Calculated properties

| crystal | functional | result |
|---|---|---|
| Al(N(CH₃)₂)3Cl(ads) on aluminum/ruthenium-terminated RuAl(110) | rev-vdW-DF2 | shortest aluminum-aluminum bond from adsorbate to surface 3.02 Å; minimum adsorbate–surface Al–Ru distance 3.13 Å; minimum adsorbate–surface N–Ru distance 2.24 Å; minimum adsorbate–surface N–Al distance 2.10 Å; r_max(Al–N), adsorbate-internal bonds 1.94 Å; r_max(C–N), adsorbate-internal bonds 1.49 Å |
| Al(CH₃CH(CH₂)CH₃)(CH₂CHCH₂) fragment on the aluminum-terminated NiAl(100) surface | rev-vdW-DF2 | shortest aluminum-aluminum bond from adsorbate to surface 2.72 Å; minimum adsorbate–surface C–Al distance 2.03 Å; r_max(Al–C), adsorbate-internal bonds 2.55 Å; d_max(C-C) within the adsorbate 1.55 Å |